Sn5SbTe4 [I4/mmm] was studied in r2SCAN+rVV10, where its intraband plasma frequency for a-axis polarisation equals 3.31 eV, its ωp (E ∥ b) equals 3.31 eV, its plasma energy along the c direction equals 2.46 eV and its largest principal plasma frequency equals 3.31 eV.